First-principles data

r2SCAN+rVV10 with PBEsol's Born charges and ε∞ gives rutile TiO2 with 1 Ti replaced by Al and 1 O by F in a supercell of 8 formula units (most stable configuration found, (101)-oriented film coherently strained on IrO2, P1 symmetry, axes of the ideal rutile cell, monodomain, 0 K, fixed strain) (remark: this method missed its lab check; for one orientation of the dopants; undoped rutile TiO2 comes out much too soft) an out-of-plane differential permittivity averaged over fields from −1 to +1 MV/cm of 94.1, an out-of-plane ΔP at 1 MV/cm (stiffer polarity) of 8.21 μC cm⁻² and an energy density ∫E dP on charging to 1 MV/cm in the stiffer of the two out-of-plane directions of 4.05 J/cm³.
r2SCAN+rVV10 with PBEsol's Born charges and ε∞ gives rutile TiO2 codoped with 1 Be_Ti and 2 Ta_Ti per 16 f.u. (minimum-energy arrangement among those tried, cell and ions relaxed to zero stress, Cm, a ≤ b along the undistorted rutile axes, single-domain state, fixed cell, 0 K) (remark: this method missed its lab check; the rutile cell is partly reconstructed; the rutile cell can't hold a distortion that may lower it; the cell is polar, so this may be a frozen ferroelectric's response; undoped rutile TiO2 comes out much too soft) a secant permittivity along c between ±1 MV/cm of 162, an induced polarisation along the c axis at 1 MV/cm of 14.23 μC cm⁻² and a stored energy density at 1 MV/cm along the c axis of 6.75 J/cm³.
LDA gives perovskite SrTiO3 with 4 Zr for Ti in 8 formula units (one quasi-random cell, stress-free, space group Cc, pseudocubic axes a ≤ b ≤ c, single domain at 0 K and fixed strain) (remark: the same calculation in r2SCAN+rVV10 missed its lab check; seems to include a switch that may be irreversible; the cell is polar, so this may be a frozen ferroelectric's response; omits the quantum motion that keeps real SrTiO3 non-polar) an ε_r along a between E = −1 and +1 MV/cm of 133, an induced polarization along the a axis at 1 MV/cm for the stiffer field polarity of 5.60 μC cm⁻², a dielectric energy density under 1 MV/cm applied in the less polarizable sense along a of 2.66 J/cm³, a field-induced polarization along a at 1 MV/cm (softer sense) of 17.68 μC cm⁻² and an energy stored per unit volume at 1 MV/cm along a, in the more easily polarised sense of 5.70 J/cm³.
LDA predicts that rutile TiO2 codoped with 1 Al_Ti and 1 Ta_Ti per 8 f.u. (most stable configuration found, (101)-oriented film coherently strained on RuO2, P1 symmetry, axes of the ideal rutile cell, monodomain, 0 K, fixed strain) (remark: the same calculation in r2SCAN+rVV10 missed its lab check; for one orientation of the dopants; undoped rutile TiO2 comes out much too soft) has an out-of-plane differential permittivity averaged over fields from −1 to +1 MV/cm of 101, an out-of-plane ΔP at 1 MV/cm (stiffer polarity) of 8.29 μC cm⁻² and an energy density ∫E dP on charging to 1 MV/cm in the stiffer of the two out-of-plane directions of 4.04 J/cm³.
PBEsol predicts that anatase TiO2 with 2 Y for Ti and 2 Cl for O in 8 formula units (lowest arrangement found, stress-free, space group P-1, the ideal anatase cell's axes a ≤ b, single domain at 0 K and fixed strain) (remark: the same calculation in r2SCAN+rVV10 missed its lab check; functionals give different forms of the anatase cell) has an effective dielectric constant along the b axis over a ±1 MV/cm field range of 61.9, an induced dipole moment per unit volume along b in a 1 MV/cm field of 5.39 μC cm⁻² and a stored energy density U under an electric field of 1 MV/cm along b of 2.84 J/cm³.
LDA predicts that perovskite RbTaO3 (stress-free, space group Pm-3m, pseudocubic axes a ≤ b ≤ c, single domain at 0 K and fixed strain) (remark: the same calculation in r2SCAN+rVV10 missed its lab check; functionals disagree on whether it's polar; the soft mode is very sensitive to the pseudopotentials) has a secant permittivity along c between ±1 MV/cm of 171, an induced polarisation along the c axis at 1 MV/cm of 15.03 μC cm⁻² and a stored energy density at 1 MV/cm along the c axis of 4.30 J/cm³.
LDA gives perovskite SrTiO3 with 4 La for Sr and 4 Sc for Ti in 8 formula units (one quasi-random cell, stress-free, space group P1, pseudocubic axes a ≤ b ≤ c, single domain at 0 K and fixed strain) (remark: the same calculation in r2SCAN+rVV10 missed its lab check; seems to include a switch that may be irreversible; the cell is polar, so this may be a frozen ferroelectric's response; omits the quantum motion that keeps real SrTiO3 non-polar) an effective dielectric constant along the b axis over a ±1 MV/cm field range of 84.6, a change in b-axis polarization from 0 to 1 MV/cm, for the stiffer sign of the field of 4.62 μC cm⁻², a charged energy density for a b-axis field of 1 MV/cm with the dielectrically stiffer polarity of 2.15 J/cm³, a change in polarization on applying 1 MV/cm along the softer of the ±b directions of 10.19 μC cm⁻² and a stored energy density at 1 MV/cm along the b axis for the softer field polarity of 4.38 J/cm³.
PBEsol predicts that rutile-type TiO2 ((101) film strained 50% of the way to the lattice of RuO2, space group P21/c, the ideal rutile cell's axes, single domain at 0 K and fixed strain) (remark: the same calculation in r2SCAN+rVV10 missed its lab check; undoped rutile TiO2 comes out much too soft) has an out-of-plane differential permittivity averaged over fields from −1 to +1 MV/cm of 340, an out-of-plane polarization change ΔP_⊥ under an applied field of 1 MV/cm of 30.01 μC cm⁻² and an ESD (1 MV/cm, field normal to film) of 10.79 J/cm³.
LDA predicts that rutile TiO2 ((110) film at +1% biaxial strain, space group Imma, the ideal rutile cell's axes a ≤ b, single domain at 0 K and fixed strain) (remark: the same calculation in r2SCAN+rVV10 missed its lab check; undoped rutile TiO2 comes out much too soft) has an out-of-plane differential permittivity averaged over fields from −1 to +1 MV/cm of 133, an out-of-plane polarization change ΔP_⊥ under an applied field of 1 MV/cm of 11.64 μC cm⁻² and an ESD (1 MV/cm, field normal to film) of 5.60 J/cm³.
LDA gives rutile TiO2 with 2 Sc for Ti and 1 O vacancy in 8 formula units (lowest arrangement found, (110) film clamped to the lattice of RuO2, space group Imm2, the ideal rutile cell's axes a ≤ b, single domain at 0 K and fixed strain) (remark: the same calculation in r2SCAN+rVV10 missed its lab check; for one orientation of the dopants; undoped rutile TiO2 comes out much too soft) an out-of-plane differential permittivity averaged over fields from −1 to +1 MV/cm of 19.1, an out-of-plane ΔP at 1 MV/cm (stiffer polarity) of 1.58 μC cm⁻² and an energy density ∫E dP on charging to 1 MV/cm in the stiffer of the two out-of-plane directions of 0.79 J/cm³.
PBEsol predicts that anatase TiO2 with 1 In for Ti and 1 Ta for Ti in 8 formula units (lowest arrangement found, stress-free, space group P2, the ideal anatase cell's axes a ≤ b, single domain at 0 K and fixed strain) (remark: the same calculation in r2SCAN+rVV10 missed its lab check; functionals disagree on whether it's polar; the cell is polar, so this may be a frozen ferroelectric's response; its symmetry isn't settled) has an effective dielectric constant along the b axis over a ±1 MV/cm field range of 96.9, a change in b-axis polarization from 0 to 1 MV/cm, for the stiffer sign of the field of 7.02 μC cm⁻², a charged energy density for a b-axis field of 1 MV/cm with the dielectrically stiffer polarity of 2.97 J/cm³, a change in polarization on applying 1 MV/cm along the softer of the ±b directions of 9.96 μC cm⁻² and a stored energy density at 1 MV/cm along the b axis for the softer field polarity of 3.05 J/cm³.
LDA gives Zr-substituted perovskite SrTiO3 (1 Zr on Ti sites per 4 formula units) ((110) thin film at an equibiaxial strain of -2%, P1 phase, pseudocubic coordinates with a ≤ b, single-domain response at fixed strain and 0 K) (remark: the same calculation in r2SCAN+rVV10 missed its lab check; for one orientation of the dopants; seems to include a switch that may be irreversible; the cell is polar, so this may be a frozen ferroelectric's response; omits the quantum motion that keeps real SrTiO3 non-polar) an out-of-plane differential permittivity averaged over fields from −1 to +1 MV/cm of 198, an out-of-plane ΔP at 1 MV/cm (stiffer polarity) of 6.22 μC cm⁻² and an energy density ∫E dP on charging to 1 MV/cm in the stiffer of the two out-of-plane directions of 2.89 J/cm³.
r2SCAN+rVV10 with PBEsol's Born charges and ε∞ gives perovskite SrTiO3 with 1 Cd for Sr in 8 formula units (stress-free, space group C2, pseudocubic axes a ≤ b ≤ c, single domain at 0 K and fixed strain) (remark: this method missed its lab check; functionals disagree on whether it's polar; the cell is polar, so this may be a frozen ferroelectric's response; omits the quantum motion that keeps real SrTiO3 non-polar) a secant permittivity along c between ±1 MV/cm of 207, an induced polarisation along the c axis at 1 MV/cm of 18.21 μC cm⁻² and a stored energy density at 1 MV/cm along the c axis of 6.04 J/cm³.
PBEsol predicts that an anatase cell of 16 TiO2 units in which yttrium replaces 1 of the titanium atoms and fluorine replaces 1 of the oxygen atoms (lowest arrangement found, stress-free, space group Pm, the ideal anatase cell's axes a ≤ b, single domain at 0 K and fixed strain) (remark: the same calculation in r2SCAN+rVV10 missed its lab check; seems to include a switch that may be irreversible; the cell is polar, so this may be a frozen ferroelectric's response) has an effective dielectric constant along the b axis over a ±1 MV/cm field range of 96.0, a change in b-axis polarization from 0 to 1 MV/cm, for the stiffer sign of the field of 5.72 μC cm⁻², a charged energy density for a b-axis field of 1 MV/cm with the dielectrically stiffer polarity of 2.79 J/cm³, a change in polarization on applying 1 MV/cm along the softer of the ±b directions of 11.11 μC cm⁻² and a stored energy density at 1 MV/cm along the b axis for the softer field polarity of 3.16 J/cm³.
LDA gives rutile TiO2 codoped with 4 In_Ti and 4 Sb_Ti per 8 f.u. (lowest arrangement found, stress-free, space group P-421m, the ideal rutile cell's axes a ≤ b, single domain at 0 K and fixed strain) (remark: the same calculation in r2SCAN+rVV10 missed its lab check; the gap is narrow, which makes responses unsure; undoped rutile TiO2 comes out much too soft) an effective dielectric constant along the b axis over a ±1 MV/cm field range of 14.3, an induced dipole moment per unit volume along b in a 1 MV/cm field of 1.18 μC cm⁻² and a stored energy density U under an electric field of 1 MV/cm along b of 0.59 J/cm³.
r2SCAN+rVV10 with PBEsol's Born charges and ε∞ gives rutile TiO2 with 2 Ti replaced by Sc and 1 oxygen vacancy in a supercell of 8 formula units (+2% biaxially strained (001) film, most stable arrangement identified, orthorhombic Imm2, axes as in ideal rutile, taking a ≤ b, single-domain state at constant strain and 0 K) (remark: this method missed its lab check; undoped rutile TiO2 comes out much too soft) an out-of-plane differential permittivity averaged over fields from −1 to +1 MV/cm of 38.0, an out-of-plane polarization change ΔP_⊥ under an applied field of 1 MV/cm of 3.28 μC cm⁻² and an ESD (1 MV/cm, field normal to film) of 1.64 J/cm³.
r2SCAN+rVV10 with PBEsol's Born charges and ε∞ gives Ca-substituted perovskite SrTiO3 (4 Ca on Sr sites per 8 formula units) (one quasi-random cell, (111) film at 0% biaxial strain, space group P1, pseudocubic axes a ≤ b ≤ c, single domain at 0 K and fixed strain) (remark: this method missed its lab check; the perovskite cell's tilts and polarity may come from its cation order; the cell is polar, so this may be a frozen ferroelectric's response; omits the quantum motion that keeps real SrTiO3 non-polar) an out-of-plane differential permittivity averaged over fields from −1 to +1 MV/cm of 147, an out-of-plane ΔP at 1 MV/cm (stiffer polarity) of 10.63 μC cm⁻² and an energy density ∫E dP on charging to 1 MV/cm in the stiffer of the two out-of-plane directions of 4.43 J/cm³.
LDA predicts that Ba-substituted perovskite SrHfO3 (6 Ba on Sr sites per 8 formula units) (one quasi-random cell, stress-free, space group Pmma, pseudocubic axes a ≤ b ≤ c, single domain at 0 K and fixed strain) (remark: not checked against measurements; its symmetry isn't settled) has an effective dielectric constant along the b axis over a ±1 MV/cm field range of 41.3, an induced dipole moment per unit volume along b in a 1 MV/cm field of 3.57 μC cm⁻² and a stored energy density U under an electric field of 1 MV/cm along b of 1.78 J/cm³.
r2SCAN+rVV10 with PBEsol's Born charges and ε∞ gives perovskite SrTiO3:Mg,La (1 Mg_Ti + 2 La_Sr per 8 f.u.) (0 K clamped monodomain response, lowest-energy atomic arrangement found, zero-stress geometry in P1, axes a_pc ≤ b_pc ≤ c_pc) (remark: this method missed its lab check; functionals disagree on how polar it is; seems to include a switch that may be irreversible; the cell is polar, so this may be a frozen ferroelectric's response; omits the quantum motion that keeps real SrTiO3 non-polar) an ε_r along a between E = −1 and +1 MV/cm of 159, an induced polarization along the a axis at 1 MV/cm for the stiffer field polarity of 10.06 μC cm⁻², a dielectric energy density under 1 MV/cm applied in the less polarizable sense along a of 4.11 J/cm³, a field-induced polarization along a at 1 MV/cm (softer sense) of 17.87 μC cm⁻² and an energy stored per unit volume at 1 MV/cm along a, in the more easily polarised sense of 5.72 J/cm³.
LDA predicts that a (001)-stacked superlattice of perovskite-structured SrTiO3 and LaAlO3 (2 and 2 cation planes in turn, stress-free, space group P4bm, pseudocubic axes a ≤ b, single domain at 0 K and fixed strain) (remark: the same calculation in r2SCAN+rVV10 missed its lab check; omits the quantum motion that keeps real SrTiO3 non-polar) has a secant permittivity along the layer normal between ±1 MV/cm of 30.2, a polarization induced by 1 MV/cm (normal to the layers, in the stiffer sense) of 2.57 μC/cm², an energy density stored at 1 MV/cm (normal to the layers, in the stiffer sense) of 1.28 J/cm³, a polarization induced by 1 MV/cm (normal to the layers, in the softer sense) of 2.60 μC/cm² and an energy density stored at 1 MV/cm (normal to the layers, in the softer sense) of 1.30 J/cm³.
LDA gives the perovskite modification of SrSnO3 (epitaxial (001) film at -1% misfit strain, P21/m symmetry, a_pc ≤ b_pc, single-domain state at 0 K, strain held fixed) (remark: not checked against measurements) an out-of-plane differential permittivity averaged over fields from −1 to +1 MV/cm of 16.1, an out-of-plane polarization change ΔP_⊥ under an applied field of 1 MV/cm of 1.34 μC cm⁻² and an ESD (1 MV/cm, field normal to film) of 0.67 J/cm³.
PBEsol predicts that rutile-type TiO2 with 1 Si substituted for Ti per 16 formula units (stress-free, space group Fmm2, the ideal rutile cell's axes a ≤ b, single domain at 0 K and fixed strain) (remark: the same calculation in r2SCAN+rVV10 missed its lab check; functionals disagree on whether it's polar; seems to include a switch that may be irreversible; the cell is polar, so this may be a frozen ferroelectric's response; undoped rutile TiO2 comes out much too soft) has a secant permittivity along c between ±1 MV/cm of 270, an electric polarisation induced by a 1 MV/cm field in the less polarisable sense of the c axis of 19.15 μC cm⁻², an energy-storage density W at E = 1 MV/cm (E ∥ c, stiffer polarity) of 7.99 J/cm³, a dielectric polarization induced by a c-axis bias of 1 MV/cm of the softer polarity of 28.56 μC cm⁻² and a stored energy density at 1 MV/cm along c (softer field polarity) of 8.04 J/cm³.
PBEsol predicts that Al-doped rutile TiO2 with 1 Al replacing Ti and 1 interstitial H per 8 formula units (minimum-energy arrangement among those tried, (001) film, biaxial in-plane strain = -2%, P1, ideal rutile coordinate system with a ≤ b, monodomain, strain clamped, T = 0 K) (remark: the same calculation in r2SCAN+rVV10 missed its lab check; undoped rutile TiO2 comes out much too soft) has an out-of-plane differential permittivity averaged over fields from −1 to +1 MV/cm of 129, an out-of-plane ΔP at 1 MV/cm (stiffer polarity) of 11.29 μC cm⁻² and an energy density ∫E dP on charging to 1 MV/cm in the stiffer of the two out-of-plane directions of 5.43 J/cm³.
LDA predicts that rutile TiO2 codoped with 1 Sc_Ti and 1 Ta_Ti per 16 f.u. (lowest arrangement found, stress-free, space group Fmm2, the ideal rutile cell's axes a ≤ b, single domain at 0 K and fixed strain) (remark: the same calculation in r2SCAN+rVV10 missed its lab check; functionals disagree on how polar it is; undoped rutile TiO2 comes out much too soft) has an effective dielectric constant along the b axis over a ±1 MV/cm field range of 189, an induced dipole moment per unit volume along b in a 1 MV/cm field of 16.62 μC cm⁻² and a stored energy density U under an electric field of 1 MV/cm along b of 6.60 J/cm³.